With HSE, we obtain for AgTiTeO6 (C2/c, no. 15) a sizes of the largest moments within atomic spheres (Ag) of 0.56 μB.

Calculations on Sr2Mn2CmO7 (I4/mmm, no. 139) with HSE yield a sizes of the largest moments within atomic spheres (Cm) of 6.68 μB and a sizes of the largest moments within atomic spheres (Mn) of 3.05 μB.

With HSE, we obtain for Sr2CuF8 (C2/m, no. 12) a sizes of the largest moments within atomic spheres (F) of 0.48 μB and a sizes of the largest moments within atomic spheres (Cu) of 0.16 μB.

Calculations on Fe3Cr2Si3O12 (Cc, no. 9) with HSE yield a sizes of the largest moments within atomic spheres (Fe) of 3.58 μB and a sizes of the largest moments within atomic spheres (Cr) of 2.46 μB.

With HSE, we obtain for BaSrNi4V4O16 (I-4c2) a sizes of the largest moments within atomic spheres (Ni) of 1.70 μB.

Calculations on BiFe2Cl8 (C2/m, no. 12) with HSE yield a sizes of the largest moments within atomic spheres (Fe) of 3.69 μB and a sizes of the largest moments within atomic spheres (Cl) of 0.13 μB.

Calculations on CdMn(CO3)2 (R-3) with HSE yield a sizes of the largest moments within atomic spheres (Mn) of 4.31 μB.

Calculations on CaFeSnF6 (P4_2nm, no. 102) with HSE yield a sizes of the largest moments within atomic spheres (Fe) of 3.43 μB.

Calculations on CaBiFeO5 (P2_1/c, no. 14) with HSE yield a sizes of the largest moments within atomic spheres (Fe) of 3.87 μB and a sizes of the largest moments within atomic spheres (O) of 0.17 μB.

Calculations on AgP3O9 (C222_1, no. 20) with HSE yield a sizes of the largest moments within atomic spheres (Ag) of 0.86 μB and a sizes of the largest moments within atomic spheres (O) of 0.14 μB.

With HSE, we obtain for Bi5Os2O12 (C2/m) a sizes of the largest moments within atomic spheres (Os) of 0.73 μB and a sizes of the largest moments within atomic spheres (O) of 0.10 μB.

With HSE, we obtain for RbLiCrCl6 (C2, no. 5) a sizes of the largest moments within atomic spheres (Cr) of 2.07 μB.